According to HSE06 on r2SCAN geometries, one La interstitial in phosphorus-doped silica glass with one P per eight Si (total charge +1, EF halfway between the band edges, sample mean over cells with the metal at each cell's lowest-energy site) (remark: not checked against measurements; the glass is a bond-switching model) has a solution energy (against a free La atom) of -7.06 eV.
At the HSE06 (partly with r2SCAN force constants) + T-matrix and Boltzmann transport level, F on P's site in zinc-blende InP (F-43m) (charge +2, F relaxed off the site, no free-carrier scattering, 1e20 defects/cm³) (remark: the same calculation in r2SCAN missed its lab check on dopants that give free carriers; the defect's scattering is probably a little low; rough, as a distortion around the defect is nearly unstable) shows a lattice thermal conductivity at 200 K of 20.2 W/(m K), a lattice thermal conductivity at 400 K of 12.8 W/(m K) and a lattice thermal conductivity at 600 K of 9.51 W/(m K).
At the PBEsol level, Mo substituting for Si at the coincidence interface of tetragonal MoSi2(110) with bcc Ta(110) (1 antisite per 1.06 nm², 3:7 surface-cell coincidence, twist 24.7°, Ta strain 1.4% and -3.1%) (remark: the same calculation in r2SCAN missed its lab check; an idealized interface, with no sites tried inside the Ta; the conductor would break within itself first) shows a Rice-Wang change in the work of separation per antisite atom (negative if embrittling) (antisite atom on the Ta fracture surface) of 1.28 eV.
According to RPBE, epitaxial Ir strained to the in-plane lattice of V(100) (remark: the same calculation in r2SCAN+rVV10 missed its lab check on wetting; the slab's magnetism may be an artefact) has an energy per atom to add monolayer 1 from the unstrained bulk metal (negative if it wets) of -1.11 eV, an energy per atom to add monolayer 2 from the unstrained bulk metal of 1.17 eV, an energy per atom to add monolayer 3 from the unstrained bulk metal of 0.07 eV, a change in surface energy from the first monolayer, against the bulk metal of -1.95 J/m², a binding energy per atom of the first monolayer against free atoms (positive if bound) of 7.64 eV and an energy per atom to bury the first monolayer under the substrate's top layer of 0.12 eV.